Calculated properties

a Si dangling bond (backed by two Si and one O) near the interface of SiO2 on Si(001), 1.2 Å into the Si from interface 1, total charge 0, reaction: Si• + HF → Si-F + H by RPBE (remark: one path at one site in one model; the released atom ends up bonded, not free; not checked against measurements) -> reaction energy -1.01 eV